## Ti2HfBa3O9 (space group #164), substitutional vanadium on the Ti site, substitution level 1/4
HISS results
remark: doubtful: the cell's symmetry or starting geometry may have kept it from a lower structure
calculated largest energy gap near the Fermi level: 3.440 eV
calculated energy of the lowest unoccupied state relative to the highest occupied state: 3.440 eV

## Zn2Si2P3As (space group #5), substitutional Sn on the As site, substitution level 1/4
r²SCAN0 results
calculated largest energy gap near the Fermi level: 0.760 eV
calculated energy of the lowest unoccupied state relative to the highest occupied state: 0.000 eV